First-principles data

HSE06 on r²SCAN geometries gives an O atom (bonded to 2 In, 1 Ga and 1 Zn; 3.58 Å from the defect) at interstitial H (charge -1; as a hydroxyl; nearest metals Ga at 2.4 Å, Zn at 2.6 Å, In at 2.8 Å, Zn at 3.3 Å and Zn at 3.4 Å) in reduced-density amorphous InGaZnO₄ (ρ = 4.75 g cm⁻³) (remark: such values missed their lab check; a learned potential made the glass; metals trap two of the electrons, and in HSE06 such forms are almost never as stable as charge +1; includes a lasting rearrangement of the glass; the sign means little, as η is near 1) a ¹⁷O quadrupole coupling constant (C_Q) of -2.37 MHz.